{"formula": "indium at the coincidence-lattice interface between the (110) face of Mo and the (001) face of TiN", "case": "substitutional at the most loosely packed Mo site, 0.84 nm² per solute, 12:10 supercell matching, rotation 26.2°, in-plane strain in TiN of -1.9% and -4.1%", "xc": "r2SCAN", "remark": "not checked against measurements; an idealized interface, with no sites tried inside the TiN", "segregation energy from substitutional solution in bulk molybdenum (negative when the solute is bound) [eV]": -0.39}
{"formula": "Ga-doped Σ5 (310)[001] symmetric tilt grain boundary of bcc Mo", "case": "Γ = 1/0.78 atoms/nm²", "xc": "PBEsol", "remark": "the same calculation in r2SCAN missed its lab check", "solute segregation energy to the lowest-energy site from a substitutional site in bulk Mo (negative if bound) [eV]": -0.32}